First-principles data

When Cs$_{2}$Li$_{3}$GaO$_{4}$ (No. 72) is calculated with HSE06 hybrid DFT, the calculated band gap E$_{g}$ is 5.49 eV.